DFT results

With r2SCAN+U, we obtain for Ni$_{16}$O$_{48}$SiSn$_{15}$ [R3] a shear modulus of 83 GPa and a Young's modulus of 217 GPa.